{"compound": "defect chalcopyrite cadmium gallium telluride", "space_group": "I-4, No. 82", "method": "a model fitted to full electron-phonon transport (PBEsol, on bands fitted to HSE06's, with spin-orbit coupling)", "remark": "not converged", "maximum n-type power factor (direction-averaged, from a model fitted to full matrix elements) [μW/(cm K²)]": 10}